Computed values

crystal & space group & case & theory & remark & result \\
\hline
ordered Bi$_2$Te$_{1.5}$S$_{1.5}$ & Pmn2$_1$ & - & r2SCAN+D3(BJ) & - & longest distance from Te to its first shell of neighbours 3.359 Å \\
Ba2Sr2Ti2Te7Se & P1 & at 6 GPa & DFT-PBEsol & - & longest distance from Te to its first shell of neighbours 2.557 Å; change in volume -16.02 % \\
SnPb$_5$Te$_6$ & C2/m & +1.5% isotropic strain within the (100) plane & hybrid DFT (HSE06) & - & longest distance from Te to its first shell of neighbours 3.300 Å \\
Cd$_3$STe$_2$ & Imm2 & - & hybrid DFT (HSE06) & - & longest distance from Te to its first shell of neighbours 2.846 Å \\
Li$_2$GeSe$_2$Te & Imm2 & +1.5% isotropic strain within the (001) plane & DFT (r2SCAN) & - & longest distance from Te to its first shell of neighbours 2.873 Å; strain normal to the (001) plane -1.774 % \\
In2Te & Cmcm & -2% biaxial strain in the (100) plane & DFT (r2SCAN) & - & longest distance from Te to its first shell of neighbours 3.129 Å; strain normal to the (100) plane 1.635 % \\
Bi2Te2O7 & C2/m & +2% uniaxial strain along [100] & DFT (r2SCAN) & - & longest distance from Te to its first shell of neighbours 2.233 Å; mean transverse strain -0.878 % \\
ordered Hf$_3$Te$_{0.5}$Se$_{1.5}$ & Amm2 & +1.5% isotropic strain within the (001) plane & r2SCAN+D3(BJ) & - & longest distance from Te to its first shell of neighbours 3.076 Å; strain normal to the (001) plane -1.339 % \\
HgAu$_2$SiS$_3$Te & Cm & +0.75% isotropic strain within the (001) plane & DFT (r2SCAN) & - & longest distance from Te to its first shell of neighbours 2.990 Å; strain normal to the (001) plane -0.969 % \\
Si$_2$Te & Cmcm & - & r2SCAN+rVV10 & - & longest distance from Te to its first shell of neighbours 2.527 Å \\
CdCu$_2$GeSeTe$_3$ & Cm & -0.75% isotropic strain within the (001) plane & DFT (r2SCAN) & - & longest distance from Te to its first shell of neighbours 2.839 Å; strain normal to the (001) plane 0.938 % \\
ordered Zn$_{0.25}$Cd$_{0.75}$S$_{0.25}$Se$_{0.5}$Te$_{0.25}$ & Cm & +2% uniaxial strain parallel to [010] & hybrid DFT (HSE06) & - & longest distance from Te to its first shell of neighbours 2.821 Å; mean transverse strain -0.651 % \\
frohbergite (iron ditelluride) & - & at 3 gigapascals & DFT (r2SCAN) & - & longest distance from Te to its first shell of neighbours 2.541 Å; change in volume -2.831 % \\
TlTeS & P1 & +2.25% biaxial strain in the (001) plane & DFT (r2SCAN) & doubtful: two programs disagree under PBEsol & longest distance from Te to its first shell of neighbours 3.194 Å \\
Te4Sb3AsCl4 & Cm & -3% biaxial strain in the (001) plane & rVV10 & - & longest distance from Te to its first shell of neighbours 3.143 Å; strain normal to the (001) plane 3.561 % \\
HgCu$_2$GeSe$_2$Te$_2$ & Fmm2 & - & DFT (r2SCAN) & - & longest distance from Te to its first shell of neighbours 2.794 Å \\
MgZn4S3Te2 & Imm2 & -2% uniaxial strain along [100] & DFT (r2SCAN) & - & longest distance from Te to its first shell of neighbours 2.723 Å; mean transverse strain 0.568 % \\
tellurium dioxide & C2 & +1.5% isotropic strain within the (100) plane & DFT (r2SCAN) & - & longest distance from Te to its first shell of neighbours 1.978 Å; strain normal to the (100) plane -1.585 % \\
ordered Cd$_{0.25}$Zn$_{0.25}$Hg$_{0.5}$S$_{0.25}$Te$_{0.75}$ & Amm2 & -0.8% isotropic strain within the (001) plane & DFT (r2SCAN) & - & longest distance from Te to its first shell of neighbours 2.846 Å; strain normal to the (001) plane 1.068 % \\
SnCu$_2$Te$_3$ & Imm2 & at 1.5 gigapascals & DFT (r2SCAN) & - & longest distance from Te to its first shell of neighbours 2.843 Å; change in volume -2.712 % \\
ordered AcLuTe$_{2.5}$S$_{0.5}$ & Cm & -2.4% isotropic strain within the (010) plane & DFT (r2SCAN) & - & longest distance from Te to its first shell of neighbours 3.531 Å; strain normal to the (010) plane 1.610 % \\
BeZnSeTe & Pmm2 & - & DFT (r2SCAN) & - & longest distance from Te to its first shell of neighbours 2.594 Å \\
ordered Cd$_{0.25}$Zn$_{0.75}$S$_{0.75}$Te$_{0.25}$ & Cm & +1.5% uniaxial strain parallel to [100] & hybrid DFT (HSE06) & - & longest distance from Te to its first shell of neighbours 2.720 Å; mean transverse strain -0.461 % \\
PtHf$_2$Se$_3$Te$_3$ & Cm & -3% uniaxial strain parallel to [010] & r2SCAN+D3(BJ) & - & longest distance from Te to its first shell of neighbours 2.931 Å; mean transverse strain 0.854 % \\
ordered GaTe$_{0.25}$Se$_{0.25}$S$_{0.5}$ & Cm & +1% isotropic strain within the (100) plane & r2SCAN+D3(BJ) & - & longest distance from Te to its first shell of neighbours 2.630 Å; strain normal to the (100) plane -0.604 % \\
HfTeSe & C2/m & at 2 GPa & r2SCAN+D3(BJ) & - & longest distance from Te to its first shell of neighbours 2.870 Å; change in volume -5.931 % \\
Al$_2$Te$_5$ & Cmc2$_1$ & - & HSE06+D3 & - & longest distance from Te to its first shell of neighbours 3.002 Å \\
ordered Sn$_{0.5}$Ge$_{0.5}$Se$_{0.5}$Te$_{0.5}$ & P2$_1$/m & +2% uniaxial strain parallel to [010] & r2SCAN+rVV10 & - & longest distance from Te to its first shell of neighbours 2.935 Å; mean transverse strain -0.761 % \\
ordered Zr$_{0.5}$Ti$_{0.5}$Te$_2$ & P2/m & -1.2% isotropic strain within the (100) plane & r2SCAN+D3(BJ) & - & longest distance from Te to its first shell of neighbours 2.871 Å; strain normal to the (100) plane 0.727 % \\
SnGe5S2Te4 & Cm & +2% uniaxial strain along [100] & DFT (r2SCAN) & - & longest distance from Te to its first shell of neighbours 3.526 Å; mean transverse strain -0.146 % \\
ordered PbSnSeTe$_{0.5}$S$_{0.5}$ & Cm & +0.8% uniaxial strain parallel to [010] & hybrid DFT (HSE06) & - & longest distance from Te to its first shell of neighbours 3.325 Å; mean transverse strain -0.291 % \\
AuAgY$_2$Ca$_2$Te$_6$ & Amm2 & +1% isotropic strain within the (001) plane & DFT (r2SCAN) & - & longest distance from Te to its first shell of neighbours 3.317 Å; strain normal to the (001) plane -0.820 % \\